DFT results

trigonal Cs2AgRhCl6 (P-3m1)
functional: DFT-PBEsol
low-frequency dielectric constant: 7

orthorhombic ordered CdSe0.5S0.5 (Cmmm)
functional: DSH+SOC
calculated band gap: 2.4 eV

monoclinic Sn2SiGe3 (Cm)
functional: DFT (LDA)
lowest optical-branch frequency at the BZ center (negative for an imaginary mode): 64.96 cm⁻¹

tetragonal NaAlPo2 (I4/mcm)
functional: DFT-r2SCAN
electron effective mass m*: 0.27 m₀

monoclinic KRbCdZn2Se4 (Cm)
functional: TASK
electron effective mass m*: 0.35 m₀

orthorhombic ordered Hf0.5Zr0.5B2 (Pmma), periodic 2/2 multilayer
functional: DFT-r2SCAN
formation energy: -1.1 eV per atom

cubic antiperovskite Sr3GeO (Pm-3m)
functional: r2SCAN+D3(BJ)
remark: doubtful: the gap is so narrow that the bands may be crossed or inverted
calculated direct gap Eg,dir: 0.069 eV

trigonal Pb2CGe (P3m1)
functional: DFT (LDA)
formation energy: 1.0 eV per atom

monoclinic ordered Zn0.5Cd0.5O2 (P21/c)
functional: MACE-MPA-0 (machine-learned potential)
volume per atom: 12 Å³ per atom

TiMoRu3Ni3 (P4mm)
functional: PET-OMat-S (machine-learned potential)
formation energy: -0.2 eV per atom

ScZrZn (P4/nmm)
functional: r2SCAN+D3(BJ)-ATM
calculated band gap: 0.0 eV

tetragonal Sr2CuZnO4 (P4/mmm), ε_biax = +2% in the (001) plane, all other strains zero
functional: DFT (LDA)
calculated band gap: 0.0 eV

monoclinic Sn2Pb3Se6 (C2)
functional: WC
volume per atom: 29 Å³ per atom

tetragonal WCu4Al3 (I4/mmm)
functional: DFT (LDA)
DOS near EF (about ±0.2 eV): 0.309 states/eV per atom

Cu2CoCrO4 (C2/m), -2.4% biaxial strain in the (001) plane
functional: DFT-PBEsol
net magnetization: 0.0 μB per atom

tetragonal AgPtPd2 (P4/mmm)
functional: EAM (force field)
lowest optical-branch frequency at the BZ center (negative for an imaginary mode): 114.6 cm⁻¹

monoclinic SnWS4 (P2/m)
functional: optB88-vdW
formation energy: -0.6 eV per atom

Sr2Pd3In (R-3m)
functional: MACE-MPA-0 (machine-learned potential)
volume per atom: 23 Å³ per atom

triclinic Se4I4Br3Cl (P1)
functional: r2SCAN+D3(BJ)
calculated band gap: 1.0 eV

monoclinic Y3GeTe2 (C2/m)
functional: r2SCAN+SOC
volume per atom: 28 Å³ per atom

rhombohedral SnGe4Se4Te (R3m)
functional: DFT (LDA)
C33: 58.88 GPa
C44: 39.31 GPa
ν_VRH: 0.235
longitudinal wave velocity of the polycrystalline aggregate: 3.892 km/s
transverse sound velocity vt of the polycrystalline aggregate: 2.291 km/s
Debye temperature from elastic constants: 265.0 K

triclinic CaMg3Sb2N6 (P1)
functional: DFT-r2SCAN
remark: without LO-TO splitting
ω_max(Γ): 773 cm⁻¹

orthorhombic Ga2Al2PAs3 (Fmm2), (001) biaxial strain, ε = -0.75%
functional: DFT-r2SCAN
volume per atom: 22 Å³ per atom

Ta2CrTiMn2 (C2/m)
functional: DFT-r2SCAN
remark: doubtful; without LO-TO splitting
ω_max(Γ): 399 cm⁻¹